{"compound": "TlInP2Se6", "space_group": "#2", "method": "HSE06, corrected for spin-orbit coupling", "remark": "it relaxed far from the starting structure", "formation enthalpy [eV/atom]": -0.34}